Simulation summary

compound	space group	system	theory	result
IrO2	P42/mnm	-	HSE06	density of states within about 0.2 eV of the Fermi level 0.386 states/eV per atom
TiRh5	Cmmm	uniaxial [001] strain of -2%	PBEsol	density of states within about 0.2 eV of the Fermi level 1.070 states/eV per atom; energy relative to the unstrained cell 4.887 meV/atom; uniaxial stress, positive in tension -5.681 GPa
SnZrS2Te2	Cm	-	rev-vdW-DF2	density of states within about 0.2 eV of the Fermi level 0.318 states/eV per atom
Mo3Cu	P2/m	-	r2SCAN	density of states within about 0.2 eV of the Fermi level 0.718 states/eV per atom; mean Fermi velocity 4.190 10⁵ m/s
ScTe	P-6m2	-	PBEsol	density of states within about 0.2 eV of the Fermi level 1.314 states/eV per atom; mean Fermi velocity 2.607 10⁵ m/s; shear modulus (Hill average) 46.38 GPa; Young's modulus (Hill average) 114.2 GPa; elastic constant C11 107.0 GPa; elastic constant C12 40.15 GPa
Au2AgZn	R-3m	on the lattice of Au2AgAl	HSE06	density of states within about 0.2 eV of the Fermi level 0.216 states/eV per atom; mean Fermi velocity 13.40 10⁵ m/s
IrCuPt4	I422	-	MS-PBEl	density of states within about 0.2 eV of the Fermi level 1.127 states/eV per atom
TiMoRh3Co3	P-4m2	-	BLYP	density of states within about 0.2 eV of the Fermi level 0.893 states/eV per atom